Calculated properties

Within DFT (r2SCAN), Ag6AuZn5 [Immm, no. 71] is found to have an average QTAIM atomic volume of Ag of 17.4 Å³, an average QTAIM atomic volume of Au of 20.2 Å³ and an average QTAIM atomic volume of Zn of 13.2 Å³.